{"compound": "monoclinic HfO₂", "system": "defect pair of a Si-for-Hf substitution and a C-for-O substitution (Si_Hf–C_O)", "method": "HSE", "metastable transition level above valence band (+5/+4) [eV]": 1.08, "metastable transition level below conduction band (+5/+4) [eV]": 4.60, "metastable transition level above valence band (+2/+1) [eV]": 3.44, "metastable transition level below conduction band (+2/+1) [eV]": 2.25, "metastable transition level above valence band (+1/0) [eV]": 3.55, "metastable transition level below conduction band (+1/0) [eV]": 2.13}